With r2SCAN+rVV10, we obtain for the (001) Nb5S2 surface in I4/mmm, #139 an E_vac − EF of 4.22 eV.
With DFT-r2SCAN, we obtain for the (101) Au2ZnAl2 surface in Pmmn, #59 an E_vac − EF of 4.51 eV.
Calculations on the (110) surface of ZrMnSi2 in Immm with DFT-PBEsol yield an E_vac − EF of 4.44 eV.
With DFT-r2SCAN, we obtain for the (310) surface of Li4BaPd2 in P42/mnm an E_vac − EF of 2.93 eV.
With DFT-r2SCAN, we obtain for the (100) surface of Ta4BeAl in P4/mcc an E_vac − EF of 4.34 eV.
With r2SCAN+rVV10, we obtain for the (201) Tb2MgNi2 surface in P4/mbm, #127 (nonmagnetic calculation) an E_vac − EF of 3.35 eV.
Calculations on the (021) Hf2ZrO surface in Cmmm, #65 with DFT-r2SCAN yield an E_vac − EF of 3.63 eV.
With DFT-r2SCAN, we obtain for the (110) Cu2Sb-type MnAlGe surface in P4/nmm, #129 an E_vac − EF of 4.10 eV.
Calculations on the (010) BiIn2Te3 surface in Immm, #71 with r2SCAN+rVV10 yield an E_vac − EF of 4.31 eV.
With DFT-r2SCAN, we obtain for the (001) surface of Y3PdO in Cmcm an E_vac − EF of 2.87 eV.
Calculations on the (100) surface of CuZr4S8 in F-43m with DFT-r2SCAN yield an E_vac − EF of 4.60 eV.
Calculations on the (10-1) Pd4Cu5Sb surface in P-1, #2 with DFT-r2SCAN yield an E_vac − EF of 4.61 eV.
With DFT-r2SCAN, we obtain for the (10-14) Sc2GeTe surface in R-3m, #166 an E_vac − EF of 4.19 eV.
With r2SCAN+rVV10, we obtain for the (0001) surface of BaTh3As4 in P63/mmc an E_vac − EF of 2.00 eV.
Calculations on the (11-22) LaHg2 surface in P6/mmm, #191 with DFT-r2SCAN yield an E_vac − EF of 3.30 eV.
Calculations on the (111) L12 Mg3In surface in Pm-3m, #221 with DFT-r2SCAN yield an E_vac − EF of 3.79 eV.
Calculations on the (10-13) VCrB4 surface in P6/mmm, #191 with DFT-r2SCAN yield an E_vac − EF of 4.77 eV.
With DFT-r2SCAN, we obtain for the (103) LaGa2Al2 surface in I4/mmm, #139 an E_vac − EF of 3.90 eV.
Calculations on the (001) Zr8O3N surface in P2/m, #10 with DFT-r2SCAN yield an E_vac − EF of 3.85 eV.
Calculations on the (101) AgPd3S4 surface in P4_2/m, #84 with r2SCAN+rVV10 yield an E_vac − EF of 5.50 eV.
With DFT-r2SCAN, we obtain for the (010) ScTe5 surface in Cmcm, #63 an E_vac − EF of 5.27 eV.
With r2SCAN+rVV10, we obtain for the (101) Ti2Cu3 surface in P4/nmm, #129 an E_vac − EF of 3.85 eV.
With DFT-r2SCAN, we obtain for the (001) Hf4IrAg surface in P4/mmm, #123 an E_vac − EF of 4.14 eV.
With DFT-r2SCAN, we obtain for the (101) Mo2Si surface in I4/mcm, #140 an E_vac − EF of 4.28 eV.
With DFT-r2SCAN, we obtain for the (100) rock-salt ScAs surface in Fm-3m, #225 an E_vac − EF of 4.34 eV.
With DFT-r2SCAN, we obtain for the (11-20) Zr2Te3 surface in R-3, #148 an E_vac − EF of 4.66 eV.
With DFT-r2SCAN, we obtain for the (110) Fe3CoAl4 surface in P4/mmm, #123 an E_vac − EF of 4.64 eV.
Calculations on the (10-11) Fe2Co2Ge surface in R-3m, #166 with DFT-r2SCAN yield an E_vac − EF of 4.47 eV.
With DFT-r2SCAN, we obtain for the (0001) surface of Zr5GaSb3 in P63/mcm an E_vac − EF of 3.46 eV.
With DFT-r2SCAN, we obtain for the (10-11) HfZr2Co9 surface in R-3m, #166 an E_vac − EF of 3.56 eV.
Calculations on the (103) Hf2Pd surface in I4/mmm, #139 with DFT-r2SCAN yield an E_vac − EF of 4.04 eV.
Calculations on the (112) surface of Y4BiTe7 in P-4m2 with r2SCAN+rVV10 yield an E_vac − EF of 4.30 eV.